Experimentally, PbS (Fm-3m) has a work function of 4.8 eV. At the DFT-PBEsol level, the (110) surface plane of galena (lead monosulfide) (6.3 Å thick film) (remark: doubtful) shows a vacuum work function of 4.3 eV. At the SOGGA level, a 2D sheet of TaSnPtS6 (Cm) (number of layers: 2) shows a vacuum work function of 5.2 eV. At the DFT-PBEsol level, the (11-20) surface plane of LaIrAl2 (R3m) (8.7 Å thick film) shows a vacuum work function of 3.8 eV. At the DFT-PBEsol level, the (110) surface plane of Zr2NbAg (P4/mmm) (9.6 Å thick film) shows a vacuum work function of 4.1 eV.